DFT results

Q: What does PBEsol give for HfAuZnIn (F-43m)?
A: The bulk modulus is 123 GPa.